DFT results

| formula | case | theory | remark | result |
|---|---|---|---|---|
| unpassivated Co(0001) surface | reaction AlMe* → Al* + Me* (further dissociation; following AlMe3 → AlMe2* + Me* and then AlMe2* → AlMe* + Me*; the grafted Al is bonded to three Co of the surface), 0.84 nm² cell | transition-state theory on rev-vdW-DF2//r2SCAN+rVV10 | not checked against measurements | log10(k/s⁻¹) at 100 °C -4.1; log10(k/s⁻¹) at 200 °C -0.7; log10(k/s⁻¹) at 300 °C 1.5; log10(k/s⁻¹) at 400 °C 3.0 |
| β-Si₃N₄(0001) surface with 6.0 NH₂/nm² and 6.0 NH/nm² | reaction Ga-N-H* + AlCl3 → Ga-N-AlCl2* + HCl (next cycle's ligand exchange; following N-H* + GaMe3 → N-GaMe2* + CH4 and then N-GaMe2* + NH3 → N-GaMe(NH2)* + CH4 and then N-GaMe(NH2)* + NH3 → N-Ga(NH2)2* + CH4; the grafted Ga is bonded to one N and one NH2 of the surface), 1.50 nm² cell | transition-state theory on HSE06-D3(BJ)//r2SCAN+rVV10 | r2SCAN+rVV10 missed its lab check on barriers; a higher saddle may lie on the way; other bonds change too; the products lie above the transition state | log10 surface reaction rate constant (s⁻¹, from the adsorbed state, 100 °C) 5.3; log10 surface reaction rate constant (s⁻¹, from the adsorbed state, 200 °C) 7.0; log10 surface reaction rate constant (s⁻¹, from the adsorbed state, 300 °C) 8.1; log10 surface reaction rate constant (s⁻¹, from the adsorbed state, 400 °C) 8.9 |